Computed values

We ran PBE+D3(BJ) on Ti4S5Se3 in P3m1, #156 (P3m1 site ordering, fraction of unlike pairs = 30%) and found that its energy of formation is -1.18 eV per atom.

When orthorhombic perovskite BTO is calculated with LDA, the energy of formation is -3.69 eV per atom. In the lab, BaTiO3 (P4mm) shows a formation enthalpy of -1659.8 kJ/mol (298 K).